* NaYbP2S6 (space group P-1, triclinic): r2SCAN+rVV10 spin polarisation of the current 60 %
* In2UI8 (space group C2/m, monoclinic): r2SCAN+rVV10 hull distance 86 meV atom⁻¹, energy of cohesion 2.84 eV atom⁻¹, mass per unit volume 4.77 g/cc, ΔHf (incl. SOC) -0.744 eV atom⁻¹
* Sc3WRu4 (space group R-3m, rhombohedral): r2SCAN interband contribution to ε2 at 0.5 eV 17, interband contribution to ε2 at 0.75 eV 19, interband contribution to ε2 at 1 eV 16, interband contribution to ε2 at 1.25 eV 22, interband contribution to ε2 at 1.5 eV 33, interband contribution to ε2 at 2 eV 30
* Cs2Sn(PO4)2 (space group P-3): r2SCAN electron effective mass in the ab plane 0.60 m_0, c-axis electron effective mass 0.65 m_0
* BaCdPH (space group R-3m, rhombohedral): r2SCAN shifted to the HSE06 gap long-wavelength index of refraction 2.73, electronic part of the relative permittivity (εel) 7.46, refractive index at a wavelength of 589 nm 3.30, optical anisotropy Δn in the long-wavelength limit 0.240, birefringence (λ = 589 nm) 0.512, direct optical absorption onset E_onset at 1 μm⁻¹ 1.97 eV
* PaS3 (space group P21/m): r2SCAN+rVV10 bulk modulus B0 41 GPa
* CeYbAgTe3 (space group Cmcm, orthorhombic): r2SCAN+rVV10 atomic volume 30.2 A^3/atom
* Y2MnRu5B2 (space group P4/mbm, tetragonal): r2SCAN atomic volume 14.0 A^3/atom